Computed values

Na5Li3S4 (space group Pm)
functional: HSE06
remark: doubtful: the cell and its end members may not have kept one structure
mixing energy relative to Li2S and Na2S in the Pnma structure: 2.801 meV atom⁻¹